Calculated properties

Crystal  Space group  System  Theory  Remark  Result  observed
InAuSSe  No. 156  -  DFT (LDA)  -  density of states within about 0.2 eV of the Fermi energy 0.158 states/eV per atom; mean Fermi velocity ⟨vF⟩ 2.993 10⁵ m/s  -
SnZrPb₂O₆  No. 99  +1% (110) biaxial strain, out-of-plane dimension fixed  DFT-PBEsol  -  average nearest-neighbor distance ⟨dNN⟩ 2.150 Å; d_min(Pb–first shell) 2.542 Å; maximum distance from Pb to its first-shell neighbors 2.583 Å  -
Al₄In₄P₄Sb₃As  No. 160  +1% (0001) biaxial strain, out-of-plane dimension fixed  DFT-PBE  -  average nearest-neighbor distance ⟨dNN⟩ 2.505 Å; d_min(Sb–first shell) 2.656 Å; maximum distance from Sb to its first-shell neighbors 2.838 Å  -
trigonal Se  -  +1% (0001) biaxial strain  PBE+D3(BJ)  doubtful  ε(0) 23.8  unstrained Se (hexagonal, P3121): static permittivity 8.5 (300 K)
Ti₂LaKO₆  No. 123  -  DFT-PBE  doubtful: it includes the strain energy of another functional's geometry  configurational energy (Pmm2 ordering taken as zero) 18.87 meV per atom  -
LaRhSi3  I4mm  -  optB88-vdW  -  heat of formation -0.78 eV/atom  -
ZnSn₂O₃  No. 129  -  DFT-PBEsol  -  calculated band gap Eg 0.00 eV  -
defect chalcopyrite Al₂ZnSe₄  -  -  HSE06@PBE  -  calculated band gap Eg 3.03 eV  band gap 3.68 eV (single crystal, 10 K, direct, from A exciton series limit, E||c, excitonic reflection spectra)
zinc-blende CdS  No. 216  -  PET-OMat-S (machine-learned potential)  -  bulk elastic modulus 54 GPa  CdS (P63mc): bulk modulus 64.3 GPa
PdTe₂  No. 164  +2% (0001) biaxial strain  DFT-PBE  -  density of states within about 0.2 eV of the Fermi energy 0.509 states/eV per atom; strain energy per atom 6.356 meV per atom; direction-averaged in-plane stress σip (positive for tension) 2.115 GPa  -
Sn₃Pb₃S₅Se  No. 8  -4.5% (001) biaxial strain  PET-OMat-S (machine-learned potential)  -  average volume per atom 25.9 Å^3/atom  -
Ta₃WSe₂Te₆  No. 156  -  rev-vdW-DF2  -  ρ_calc 9.032 g/cm³; average nearest-neighbor distance ⟨dNN⟩ 2.739 Å; lattice constant a 3.573 Å; lattice parameter c 27.44 Å; average distance from the Ta site to its 6 nearest neighbors 2.738 Å  -